Relaxed structures from a DFT study of H2 adsorbed on Al-terminated Ni2Al3(10-11)

They can include metastable forms and reference structures, such as a clean host or a free molecule. Learned potentials proposed many of the starting structures, and made any amorphous part.

A slab (Al60H2Ni30), relaxed in rev-vdW-DF2 with the first 50 atoms held:
92
Lattice="11.7163 0 0 -5.5533 10.3166 0 0 0 25" pbc="T T F"
Al 5.361 1.13 6
Al 1.908 3.193 6
Al -1.546 5.256 6
Al 6.716 7.32 6
Al 3.262 9.383 6
Al 2.685 0.572 6.107
Al 8.154 1.882 6.054
Al -0.769 2.635 6.107
Al 4.7 3.946 6.054
Al 7.493 4.698 6.107
Al 1.246 6.009 6.054
Al 4.039 6.762 6.107
Al -2.208 8.072 6.054
Al 0.585 8.825 6.107
Al 6.055 10.136 6.054
Ni 9.837 0.777 7.418
Ni 6.383 2.841 7.418
Ni 2.929 4.904 7.418
Ni -0.524 6.967 7.418
Ni -3.978 9.031 7.418
Ni 7.162 0.221 7.528
Ni 3.708 2.284 7.528
Ni 0.254 4.348 7.528
Ni -3.2 6.411 7.528
Ni 5.063 8.474 7.528
Al 2.598 0.427 8.839
Al -0.856 2.49 8.839
Al 7.407 4.553 8.839
Al 3.953 6.617 8.839
Al 0.499 8.68 8.839
Al 5.391 1.179 8.892
Al 8.184 1.932 8.946
Al 1.937 3.243 8.892
Al 4.73 3.995 8.946
Al -1.517 5.306 8.892
Al 1.276 6.059 8.946
Al 6.746 7.369 8.892
Al -2.178 8.122 8.946
Al 3.292 9.433 8.892
Al 6.085 10.185 8.946
Ni 7.074 0.074 10.257
Ni 3.62 2.138 10.257
Ni 0.166 4.201 10.257
Ni -3.287 6.264 10.257
Ni 4.975 8.328 10.257
Ni 0.945 1.582 10.366
Ni 9.207 3.645 10.366
Ni 5.753 5.708 10.366
Ni 2.299 7.771 10.366
Ni -1.155 9.835 10.366
Al 8.104 1.799 11.637
Al 4.65 3.86 11.642
Al 1.195 5.925 11.64
Al -2.257 7.987 11.64
Al 6.003 10.051 11.642
Al 2.612 0.448 11.715
Al -0.844 2.511 11.714
Al 7.419 4.574 11.714
Al 3.965 6.639 11.715
Al 0.511 8.7 11.715
Al 5.414 1.218 11.771
Al 1.96 3.282 11.769
Al -1.494 5.344 11.773
Al 6.769 7.408 11.769
Al 3.314 9.471 11.771
Ni 0.834 1.393 13.201
Ni 9.092 3.453 13.208
Ni 5.64 5.521 13.201
Ni 2.186 7.582 13.204
Ni -1.268 9.645 13.205
Ni 9.885 0.856 13.27
Ni 6.43 2.92 13.271
Ni 2.977 4.982 13.268
Ni -0.477 7.046 13.27
Ni -3.932 9.109 13.268
Al 7.976 1.583 14.405
Al 4.534 3.667 14.419
Al 1.075 5.72 14.415
Al -2.38 7.784 14.415
Al 5.888 9.857 14.419
Al 2.719 0.631 14.473
Al 5.338 1.109 14.476
Al -0.727 2.7 14.467
Al 1.898 3.166 14.474
Al 7.53 4.767 14.467
Al -1.562 5.231 14.478
Al 4.075 6.82 14.473
Al 6.696 7.298 14.474
Al 0.627 8.894 14.47
Al 3.254 9.352 14.476
H 8.647 2.698 17.555
H 8.274 2.071 17.742

A slab (Al60H2Ni30), relaxed in rev-vdW-DF2 with the first 50 atoms held:
92
Lattice="11.7163 0 0 -5.5533 10.3166 0 0 0 25" pbc="T T F"
Al 5.361 1.13 6
Al 1.908 3.193 6
Al -1.546 5.256 6
Al 6.716 7.32 6
Al 3.262 9.383 6
Al 2.685 0.572 6.107
Al 8.154 1.882 6.054
Al -0.769 2.635 6.107
Al 4.7 3.946 6.054
Al 7.493 4.698 6.107
Al 1.246 6.009 6.054
Al 4.039 6.762 6.107
Al -2.208 8.072 6.054
Al 0.585 8.825 6.107
Al 6.055 10.136 6.054
Ni 9.837 0.777 7.418
Ni 6.383 2.841 7.418
Ni 2.929 4.904 7.418
Ni -0.524 6.967 7.418
Ni -3.978 9.031 7.418
Ni 7.162 0.221 7.528
Ni 3.708 2.284 7.528
Ni 0.254 4.348 7.528
Ni -3.2 6.411 7.528
Ni 5.063 8.474 7.528
Al 2.598 0.427 8.839
Al -0.856 2.49 8.839
Al 7.407 4.553 8.839
Al 3.953 6.617 8.839
Al 0.499 8.68 8.839
Al 5.391 1.179 8.892
Al 8.184 1.932 8.946
Al 1.937 3.243 8.892
Al 4.73 3.995 8.946
Al -1.517 5.306 8.892
Al 1.276 6.059 8.946
Al 6.746 7.369 8.892
Al -2.178 8.122 8.946
Al 3.292 9.433 8.892
Al 6.085 10.185 8.946
Ni 7.074 0.074 10.257
Ni 3.62 2.138 10.257
Ni 0.166 4.201 10.257
Ni -3.287 6.264 10.257
Ni 4.975 8.328 10.257
Ni 0.945 1.582 10.366
Ni 9.207 3.645 10.366
Ni 5.753 5.708 10.366
Ni 2.299 7.771 10.366
Ni -1.155 9.835 10.366
Al 8.103 1.797 11.642
Al 4.65 3.862 11.637
Al 1.196 5.923 11.642
Al -2.259 7.988 11.64
Al 6.005 10.05 11.64
Al 2.61 0.447 11.715
Al -0.842 2.511 11.715
Al 7.419 4.574 11.714
Al 3.965 6.638 11.714
Al 0.511 8.702 11.715
Al 5.414 1.218 11.771
Al 1.961 3.281 11.771
Al -1.494 5.345 11.769
Al 6.768 7.407 11.773
Al 3.315 9.472 11.769
Ni 0.831 1.392 13.204
Ni 9.096 3.457 13.201
Ni 5.638 5.516 13.208
Ni 2.186 7.585 13.201
Ni -1.268 9.645 13.204
Ni 9.884 0.856 13.268
Ni 6.431 2.92 13.27
Ni 2.976 4.983 13.27
Ni -0.477 7.045 13.268
Ni -3.931 9.11 13.27
Al 7.987 1.603 14.419
Al 4.522 3.647 14.404
Al 1.079 5.73 14.419
Al -2.379 7.784 14.415
Al 5.882 9.848 14.415
Al 2.726 0.64 14.47
Al 5.354 1.099 14.476
Al -0.735 2.694 14.473
Al 1.884 3.172 14.476
Al 7.535 4.763 14.468
Al -1.556 5.229 14.474
Al 4.077 6.83 14.468
Al 6.7 7.294 14.478
Al 0.621 8.883 14.473
Al 3.243 9.361 14.474
H 5.139 4.689 17.585
H 4.77 4.046 17.714

A slab (Al60H2Ni30), relaxed in rev-vdW-DF2 with the first 50 atoms held:
92
Lattice="11.7163 0 0 -5.5533 10.3166 0 0 0 25" pbc="T T F"
Al 5.361 1.13 6
Al 1.908 3.193 6
Al -1.546 5.256 6
Al 6.716 7.32 6
Al 3.262 9.383 6
Al 2.685 0.572 6.107
Al 8.154 1.882 6.054
Al -0.769 2.635 6.107
Al 4.7 3.946 6.054
Al 7.493 4.698 6.107
Al 1.246 6.009 6.054
Al 4.039 6.762 6.107
Al -2.208 8.072 6.054
Al 0.585 8.825 6.107
Al 6.055 10.136 6.054
Ni 9.837 0.777 7.418
Ni 6.383 2.841 7.418
Ni 2.929 4.904 7.418
Ni -0.524 6.967 7.418
Ni -3.978 9.031 7.418
Ni 7.162 0.221 7.528
Ni 3.708 2.284 7.528
Ni 0.254 4.348 7.528
Ni -3.2 6.411 7.528
Ni 5.063 8.474 7.528
Al 2.598 0.427 8.839
Al -0.856 2.49 8.839
Al 7.407 4.553 8.839
Al 3.953 6.617 8.839
Al 0.499 8.68 8.839
Al 5.391 1.179 8.892
Al 8.184 1.932 8.946
Al 1.937 3.243 8.892
Al 4.73 3.995 8.946
Al -1.517 5.306 8.892
Al 1.276 6.059 8.946
Al 6.746 7.369 8.892
Al -2.178 8.122 8.946
Al 3.292 9.433 8.892
Al 6.085 10.185 8.946
Ni 7.074 0.074 10.257
Ni 3.62 2.138 10.257
Ni 0.166 4.201 10.257
Ni -3.287 6.264 10.257
Ni 4.975 8.328 10.257
Ni 0.945 1.582 10.366
Ni 9.207 3.645 10.366
Ni 5.753 5.708 10.366
Ni 2.299 7.771 10.366
Ni -1.155 9.835 10.366
Al 8.103 1.798 11.64
Al 4.651 3.861 11.64
Al 1.195 5.924 11.642
Al -2.257 7.989 11.637
Al 6.005 10.05 11.642
Al 2.611 0.447 11.714
Al -0.843 2.512 11.715
Al 7.419 4.574 11.715
Al 3.966 6.638 11.715
Al 0.511 8.701 11.714
Al 5.414 1.217 11.773
Al 1.961 3.282 11.769
Al -1.494 5.345 11.771
Al 6.769 7.408 11.771
Al 3.315 9.472 11.769
Ni 0.832 1.395 13.201
Ni 9.094 3.455 13.204
Ni 5.64 5.519 13.205
Ni 2.188 7.583 13.201
Ni -1.269 9.643 13.208
Ni 9.885 0.856 13.268
Ni 6.431 2.92 13.27
Ni 2.976 4.983 13.268
Ni -0.477 7.046 13.271
Ni -3.931 9.11 13.271
Al 7.983 1.594 14.415
Al 4.527 3.658 14.415
Al 1.08 5.73 14.419
Al -2.386 7.773 14.405
Al 5.888 9.857 14.419
Al 2.722 0.64 14.467
Al 5.346 1.104 14.478
Al -0.734 2.693 14.473
Al 1.888 3.172 14.474
Al 7.534 4.767 14.47
Al -1.554 5.226 14.476
Al 4.074 6.821 14.473
Al 6.693 7.299 14.476
Al 0.628 8.89 14.467
Al 3.253 9.356 14.474
H -1.698 8.918 17.545
H -2.071 8.295 17.745

A slab (Al60H2Ni30), relaxed in rev-vdW-DF2 with the first 50 atoms held:
92
Lattice="11.7163 0 0 -5.5533 10.3166 0 0 0 25" pbc="T T F"
Al 5.361 1.13 6
Al 1.908 3.193 6
Al -1.546 5.256 6
Al 6.716 7.32 6
Al 3.262 9.383 6
Al 2.685 0.572 6.107
Al 8.154 1.882 6.054
Al -0.769 2.635 6.107
Al 4.7 3.946 6.054
Al 7.493 4.698 6.107
Al 1.246 6.009 6.054
Al 4.039 6.762 6.107
Al -2.208 8.072 6.054
Al 0.585 8.825 6.107
Al 6.055 10.136 6.054
Ni 9.837 0.777 7.418
Ni 6.383 2.841 7.418
Ni 2.929 4.904 7.418
Ni -0.524 6.967 7.418
Ni -3.978 9.031 7.418
Ni 7.162 0.221 7.528
Ni 3.708 2.284 7.528
Ni 0.254 4.348 7.528
Ni -3.2 6.411 7.528
Ni 5.063 8.474 7.528
Al 2.598 0.427 8.839
Al -0.856 2.49 8.839
Al 7.407 4.553 8.839
Al 3.953 6.617 8.839
Al 0.499 8.68 8.839
Al 5.391 1.179 8.892
Al 8.184 1.932 8.946
Al 1.937 3.243 8.892
Al 4.73 3.995 8.946
Al -1.517 5.306 8.892
Al 1.276 6.059 8.946
Al 6.746 7.369 8.892
Al -2.178 8.122 8.946
Al 3.292 9.433 8.892
Al 6.085 10.185 8.946
Ni 7.074 0.074 10.257
Ni 3.62 2.138 10.257
Ni 0.166 4.201 10.257
Ni -3.287 6.264 10.257
Ni 4.975 8.328 10.257
Ni 0.945 1.582 10.366
Ni 9.207 3.645 10.366
Ni 5.753 5.708 10.366
Ni 2.299 7.771 10.366
Ni -1.155 9.835 10.366
Al 8.103 1.798 11.64
Al 4.65 3.861 11.64
Al 1.195 5.924 11.642
Al -2.257 7.989 11.637
Al 6.005 10.05 11.642
Al 2.611 0.448 11.714
Al -0.843 2.512 11.715
Al 7.419 4.574 11.715
Al 3.966 6.638 11.715
Al 0.511 8.701 11.714
Al 5.414 1.217 11.773
Al 1.961 3.282 11.769
Al -1.494 5.345 11.771
Al 6.769 7.407 11.771
Al 3.315 9.472 11.769
Ni 0.832 1.395 13.201
Ni 9.094 3.455 13.204
Ni 5.64 5.518 13.204
Ni 2.188 7.583 13.201
Ni -1.27 9.642 13.209
Ni 9.885 0.856 13.268
Ni 6.431 2.92 13.27
Ni 2.976 4.983 13.268
Ni -0.477 7.046 13.271
Ni -3.931 9.11 13.27
Al 7.983 1.594 14.415
Al 4.528 3.658 14.415
Al 1.08 5.729 14.419
Al -2.386 7.773 14.405
Al 5.888 9.856 14.419
Al 2.722 0.64 14.468
Al 5.346 1.104 14.478
Al -0.733 2.693 14.473
Al 1.888 3.172 14.474
Al 7.534 4.767 14.47
Al -1.554 5.226 14.476
Al 4.074 6.821 14.473
Al 6.693 7.298 14.476
Al 0.627 8.89 14.468
Al 3.252 9.356 14.474
H -1.748 8.869 17.579
H -2.129 8.246 17.761
